AsBiCa2Ga (P21/m, No. 11)
functional: r²SCAN+rVV10
dip position in the reflection spectrum: 550 nm
reflectivity at the dip: 35 %

AlNiRhZr (F-43m, No. 216)
functional: r²SCAN
dip position in the reflection spectrum: 530 nm
reflectivity at the dip: 40 %

MgRh2Sr2 (P4/mbm, No. 127)
functional: r²SCAN
dip position in the reflection spectrum: 510 nm
reflectivity at the dip: 48 %

IrNiSc2 (P4/mmm, No. 123)
functional: r²SCAN
dip position in the reflection spectrum: 490 nm
reflectivity at the dip: 31 %